DFT results

Task: estimate the DFT (LDA) result for Li2B2ZrO6 (R-3m, #166) (remark: doubtful: it includes the strain energy of another functional's geometry).
Answer: formation energy -2.81 eV atom⁻¹

Q: What does RPA@r2SCAN give for LiCuGa2O4 (P-6m2)?
A: The formation energy is -1.80 eV atom⁻¹.

Q: What does DFT (LDA) give for KRbLaYS4 (P2/m)?
A: The formation energy is -2.01 eV atom⁻¹.

Q: What does PET-MAD-S 1.6 (machine-learned potential) give for NbW3 (P4/mmm)?
A: The formation energy is -0.03 eV atom⁻¹.

Task: estimate the PET-MAD-S 1.6 (machine-learned potential) result for NaInS (Cmcm).
Answer: formation energy -0.94 eV atom⁻¹

Q: What does DFT-PBEsol give for ScCu4Sn (F-43m, #216)?
A: The formation energy is -0.24 eV atom⁻¹.

Q: What does DFT-HSE06 give for IrRhPt10 (C2/m, #12)?
A: The formation energy is 0.02 eV atom⁻¹.

Q: What does DFT-PBEsol give for V2GaN MAX phase?
A: The formation energy is -0.90 eV atom⁻¹.

Task: estimate the DFT-r2SCAN result for Ti2GaN (R3m, #160).
Answer: formation energy -1.31 eV atom⁻¹

Task: estimate the DFT-HSE06 result for HgNi (Pm-3m, #221).
Answer: formation energy 0.15 eV atom⁻¹

Q: What does DFT-r2SCAN give for InAlNSb (P2221, #17) (remark: doubtful: it relaxed to a cell whose proportions differ from the given one's by over 8%)?
A: The formation energy is -0.10 eV atom⁻¹.

Task: estimate the DFT-r2SCAN result for In3GaBi4 (I-42m).
Answer: formation energy -0.06 eV atom⁻¹

Task: estimate the LAK result for CsAcSSe (R3m, #160).
Answer: formation energy -2.13 eV atom⁻¹

Q: What does DFT-PBEsol give for Ga3Al3N2As4 (P3m1, #156)?
A: The formation energy is -0.21 eV atom⁻¹.

Q: What does MACE-MPA-0+D3(BJ) (machine-learned potential) give for BaPbHfZrO6 (Cm, #8)?
A: The formation energy is -3.13 eV atom⁻¹.

Q: What does DFT (LDA) give for MgCd3S2Te2 (P3m1)?
A: The formation energy is -0.60 eV atom⁻¹.

Task: estimate the DFT-r2SCAN result for TiTa2W3 (P2/m, #10).
Answer: formation energy -0.03 eV atom⁻¹

Task: estimate the r2SCAN+rVV10 result for HgSc2SeTe3 (P1, #1) (remark: doubtful: it includes the strain energy of another functional's geometry).
Answer: formation energy -0.92 eV atom⁻¹

Q: What does DFT-PBEsol give for CdCuGe2P4 (I-4, #82)?
A: The formation energy is -0.05 eV atom⁻¹.

Task: estimate the DFT-PBEsol result for RbY2TlSe4 (P-6m2, #187).
Answer: formation energy -1.56 eV atom⁻¹

Q: What does MACE-MPA-0 (machine-learned potential) give for RbPbH2 (C2, #5)?
A: The formation energy is -0.05 eV atom⁻¹.

Task: estimate the PET-MAD-S 1.6+D3(BJ) (machine-learned potential) result for LaH2I (P-3m1, #164).
Answer: formation energy -1.21 eV atom⁻¹

Q: What does DFT-r2SCAN give for HfIrRh2 (P4/mmm)?
A: The formation energy is -0.80 eV atom⁻¹.

Q: What does DFT-PBEsol give for Hf3Ni2IrCu3Al3 (Imm2, #44)?
A: The formation energy is -0.55 eV atom⁻¹.

Task: estimate the DFT-HSE06 result for In3AlAs3Sb (Pmm2).
Answer: formation energy -0.36 eV atom⁻¹

Q: What does DFT-r2SCAN give for ZnCd4S2Se3 (R3m, #160)?
A: The formation energy is -0.77 eV atom⁻¹.

Task: estimate the DFT-HSE06 result for LaAuCu4 (F-43m, #216).
Answer: formation energy -0.29 eV atom⁻¹

Task: estimate the PET-OMAD-S (machine-learned potential) result for TlSe-type InGaSe2 (I4/mcm, #140).
Answer: formation energy -0.47 eV atom⁻¹

Q: What does DFT-PBEsol give for Zr2MoPt (Fm-3m, #225)?
A: The formation energy is -0.57 eV atom⁻¹.

Q: What does DFT-r2SCAN give for TiSi2C3 (P3m1, #156)?
A: The formation energy is -0.27 eV atom⁻¹.

Task: estimate the SCAN result for CaScS2 (R-3m, #166) (remark: doubtful: it includes the strain energy of another functional's geometry).
Answer: formation energy -2.28 eV atom⁻¹

Q: What does rVV10 give for MgCu2-type LaCo2?
A: The formation energy is -0.05 eV atom⁻¹.